First-principles data

Crystal & Space group & System & Functional & Remark & Result & expt. \\
\hline
Mn3Co3AsSbP & P-6 & - & DFT (PBE) & - & volume 13.2 Å³/atom & - \\
Pt2InAs(100) & Pmn21 & t_film = 7.4 Å & r2SCAN+rVV10 & - & work function 4.69 eV & - \\
HfSiC2 & P3m1 & (11-20) surface, 8.4 Å film & PW91 & - & electron affinity 2.62 eV & - \\
CoNi2Cu3 & P3m1 & Ga_Ni defect (next to 6 Cu and 6 Ni), dopant: Ga, 12.5% & DFT (PBEsol) & - & lattice constant a 2.485 Å; lattice constant c 12.29 Å; mean distance from the doped site to its 12 nearest neighbours 2.508 Å; change in volume per atom 1.254 % & - \\
In5GaSe6 & Cm & nanosheet, 2 layers thick & PET-OMAD-S+D3(BJ) (machine-learned potential) & - & cleavage energy 0.51 J/m2 & - \\
KScHf2O6 & Pmm2 & - & DFT (PBE) & doubtful & mean distance to the nearest neighbour 2.077 Å; lattice constant b 7.905 Å & - \\
CsRbZrCl6 & F-43m & - & DFT (PBEsol) & - & volume 29.9 Å³/atom & - \\
AlSb(110) & - & t_film = 13.1 Å & HSE06 hybrid DFT & - & ionization potential 5.27 eV & ionisation energy 5.22 eV (single crystal, (110) face, 2e+17 carriers per cm³, 300 K, p-type, photoemission threshold) \\
WMoN & P2/m & (110) surface, 9.9 Å film & PET-OMat-S (machine-learned potential) & - & surface energy 2.21 J/m2 & - \\
NiCu2 & Immm & neutral V_Ni defect, Cu-rich limit, 27-atom supercell & DFT-LDA & doubtful: it includes the strain energy of another functional's geometry & formation energy 1.42 eV & - \\
NbSi3C4 & P3m1 & - & r2SCAN meta-GGA & - & lattice constant a 3.133 Å; lattice constant c 10.63 Å & - \\
Mo2SSe3 & P2/m & nanosheet, 2 layers thick & DFT (PBE) & - & ionization potential 5.30 eV & - \\
InGa4AlN6 & P3m1 & neutral V_Ga defect (site 2 of 4), 36-site supercell & PBEsol+D3 & - & net spin moment of the cell 3 μB; largest spin moment on one atom 0.624 μB & - \\
Ti3CuAl2(001) & P2/m & t_film = 6.8 Å & DFT-LDA & - & density of states within about 0.2 eV of the Fermi level 1.396 states/eV per atom; largest spin moment on one atom 0.000 μB & - \\
HfZrS4 & C2/m & - & PBE+D3(BJ) & - & volume 21.7 Å³/atom & - \\
α-LiGaO2 & R-3m & (11-20) surface, 8.7 Å film & DFT (PBE) & - & ionization potential 5.94 eV & - \\
monoclinic MoTe2 & - & neutral H_i defect, 24-site supercell & r2SCAN+D3(BJ) & - & density of states within about 0.4 eV of the Fermi level 0.324 states/eV per atom & - \\
HfTiSn2S8 & P3m1 & - & HSEsol & - & theoretical widest gap near the Fermi level 1.085 eV; theoretical gap between filled and empty levels 1.085 eV & - \\
SnSSe & P63mc & sheet, 1 layer & PBEsol+D3(BJ) & doubtful & ionization potential 6.24 eV & - \\
La2YLuO6 & P3m1 & - & DFT (PBE) & doubtful & hole mass (harmonic mean over directions) 1.216 m_e & - \\
alpha-Ga2O3 & - & Ge_Ga defect, dopant: Ge, 25% & DFT (PBE) & doubtful & net spin moment of the cell 0.396 μB; largest spin moment on one atom 0.131 μB & - \\
PbSnSTe & R3m & (11-20) surface, 8.6 Å film & DFT (PBE) & - & ionization potential 4.47 eV & - \\
CuNiS2 & P3m1 & Mn_Ni defect (site 3 of 3), 1 out of 9 & DFT (PBE) & doubtful & net spin moment of the cell 1.692 μB & - \\
Cd5S2Se2Te & Imm2 & (100) surface, 6.4 Å film & DFT (PBEsol) & - & ionization potential 5.65 eV & - \\
TiP-type ZrAs(11-20) & P63/mmc & t_film = 3.8 Å & DFT (PBEsol) & - & density of states within about 0.2 eV of the Fermi level 0.542 states/eV per atom & - \\
PtAuSn8 & C222 & - & PET-MAD-S 1.6 (machine-learned potential) & without LO-TO splitting & highest zone-center phonon 138 cm-1 & - \\
MgCd2ZnSe4 & Amm2 & - & r2SCAN meta-GGA & - & lattice constant a 4.213 Å; lattice constant b 8.442 Å; lattice constant c 11.95 Å & - \\
Ti2NO(11-20) & R-3m & t_film = 6.0 Å & SevenNet-l3i5 (machine-learned potential) & - & surface energy 1.97 J/m2 & - \\
Sb3GaSe3STe2 & Cm & - & SevenNet-0 (machine-learned potential) & doubtful: it includes the strain energy of another functional's geometry & energy of mixing from Sb3GaSe4Te2 and Sb3GaS4Te2 in the Cm structure 4.771 meV/atom & - \\
Mn2NiAuSb2(11-20) & R3m & t_film = 6.4 Å & DFT (PBEsol) & - & mean distance to the nearest neighbour 2.510 Å; distance between the film's outermost nuclei 4.900 Å; shortest distance between two atoms 2.404 Å & - \\
MgCdCl4 & C2/m & nanosheet, 3 layers thick & PBE+D3(BJ) & - & electron affinity 3.85 eV & - \\
MnNiAl2 & P4/mmm & neutral Mn_Ni defect, 32-site supercell & r2SCAN+rVV10 & - & density of states within about 0.4 eV of the Fermi level 0.521 states/eV per atom; spin polarisation near the Fermi level -11.41 %; net spin moment of the cell 24.1 μB; largest spin moment on one atom 2.870 μB & - \\